compound & symmetry & functional & result \\
\hline
ScHfPtCu & F-43m & r2SCAN meta-GGA & unscreened plasma energy of free electrons 3.90 eV; lowest plasmon 12.92 eV; plasmonic quality −ε1/ε2 at 633 nm 0.58; sunlight absorbed by an opaque piece 42 %; daylight through a 10 nm film 55 %; mean interband ε2 from 800 to 2500 nm 38 \\
Ba3Pt7Au2 & R-3m & r2SCAN meta-GGA & unscreened plasma energy of free electrons 2.86 eV; least unscreened plasma energy over polarisations 2.49 eV; lowest plasmon 11.71 eV; plasmonic quality −ε1/ε2 at 633 nm 0.08; sunlight absorbed by an opaque piece 46 %; daylight through a 10 nm film 22 % \\
monoclinic NbNi$_2$Pt$_2$ & #15 & r2SCAN meta-GGA & unscreened plasma energy of free electrons 2.81 eV; least unscreened plasma energy over polarisations 2.50 eV; lowest plasmon 23.42 eV; sunlight absorbed by an opaque piece 37 %; daylight through a 10 nm film 12 %; width of hyperbolic range 0.00 eV \\
Zr12InAl3 & P4/mmm & r2SCAN meta-GGA & unscreened plasma energy of free electrons 3.39 eV; least unscreened plasma energy over polarisations 3.26 eV; lowest plasmon 15.97 eV; sunlight absorbed by an opaque piece 38 %; daylight through a 10 nm film 19 %; width of hyperbolic range 0.00 eV \\
NiAsSe & P213 & r2SCAN meta-GGA & unscreened plasma energy of free electrons 3.56 eV; lowest plasmon 21.17 eV; sunlight absorbed by an opaque piece 47 %; daylight through a 10 nm film 24 %; mean interband ε2 from 800 to 2500 nm 25 \\
orthorhombic Ga$_9$Ru$_2$Y$_3$ & #71 & r2SCAN meta-GGA & unscreened plasma energy of free electrons 2.41 eV; least unscreened plasma energy over polarisations 1.69 eV; lowest plasmon 14.89 eV; sunlight absorbed by an opaque piece 45 %; daylight through a 10 nm film 17 %; width of hyperbolic range 0.00 eV \\
tetragonal Nb$_2$Ti & #139 & r2SCAN meta-GGA & unscreened plasma energy of free electrons 6.15 eV; least unscreened plasma energy over polarisations 4.96 eV; lowest plasmon 10.60 eV; plasmonic quality −ε1/ε2 at 633 nm 0.40; sunlight absorbed by an opaque piece 32 %; daylight through a 10 nm film 25 % \\
Ti2SbSe6 & C2/m & r2SCAN+rVV10 & unscreened plasma energy of free electrons 1.86 eV; least unscreened plasma energy over polarisations 0.57 eV; lowest plasmon 7.53 eV; sunlight absorbed by an opaque piece 63 %; daylight through a 10 nm film 53 %; width of hyperbolic range 0.00 eV \\